Calculations on HfS8Ti3 (R-3m) with r2SCAN yield an average volume per atom of 21 Å3/atom. With BEEF-vdW, we obtain for Ag2HgSiSSe3 (Cm) a minimum optical phonon frequency ω_min at the Γ point (imaginary modes negative) of 19.27 1/cm. With GW (G₀W₀@HSE06), we obtain for HfS4Sn (I-4) a calculated band gap of 3.3 eV. With SOGGA, we obtain for CoTa3 (P4/mmm) a DOS near EF (about ±0.2 eV) of 0.893 states/eV per atom and a Fermi-surface average of vF of 3.930 10⁵ m/s. With BEEF-vdW, we obtain for MgCd3SeTeS2 (Amm2) an electron effective mass of 0.12 m_0. Calculations on GeSO (Cm) with r2SCAN+rVV10 yield an average distance from S to its 3 nearest neighbors of 2.334 angstrom and an average distance from O to its 3 nearest neighbors of 1.985 angstrom. Calculations on CuLiSb2Sr2 (P-6m2) with PBEsol yield a minimum optical phonon frequency ω_min at the Γ point (imaginary modes negative) of 72.89 1/cm. With r2SCAN+rVV10+SOC, we obtain for CdNaP (P6_3/mmc) a ΔEf of -0.4 eV atom⁻¹. With mBEEF, we obtain for Ta4WRu3 (P4/mmm) an average volume per atom of 16 Å3/atom. Calculations on Al2NP (R3m) (-1.2% biaxial strain in the (0001) plane) with r2SCAN+rVV10 yield an energy difference ΔE with respect to the unstrained lattice of 3.716 meV/atom and a mean biaxial stress (tension positive) of -3.294 GPa. With r2SCAN, we obtain for GeO8Sn3 (Pmmm) an average volume per atom of 11 Å3/atom. With HSE06, we obtain for Zr3Ti6CN2 (C2/m) an average volume per atom of 15 Å3/atom. With LDA, we obtain for InAl6P4Sb3 (Cm) (remark: doubtful: it includes the strain energy of another functional's geometry) a ΔEf of -0.3 eV atom⁻¹. Calculations on C3Ge3SiSn3 (Cm) with HSE06 yield a calculated band gap of 0.0 eV. With PBEsol, we obtain for AlC2Mo2W (P6_3/mmc) a ΔEf of -0.1 eV atom⁻¹. With HSE06, we obtain for BeK4P2 (R-3m) a calculated band gap of 2.0 eV.